According to rev-vdW-DF2//r²SCAN+rVV10, the reaction HexSH → C6H13S* + H* (by S-H scission, with the H going to the surface's N; HexSH = hexanethiol) on clean TiN(100) (1.16 nm² cell) (remark: r2SCAN+rVV10 missed its lab check on barriers) has an apparent activation energy relative to the separated reactants of -0.84 eV. At the optB88-vdW//r²SCAN+rVV10 level, the reaction [C4H10O3P]H* + Hf(NEtMe)4 → [C4H10O3P]Hf(NEtMe)3* + HNEtMe (Hf(NEtMe)4 = tetrakis(ethylmethylamido)hafnium) at a full inhibitor layer of butylphosphonic acid (bound by BuPO3H2 → PC4H10O3* + ½ H2; 5.4 per nm²) on clean W(110) (1.48 nm² cell) (remark: not checked against measurements; from a constrained structure, not a true saddle) shows an apparent activation energy relative to the separated reactants of 5.13 eV and an activation barrier from the adsorbed state of 6.12 eV.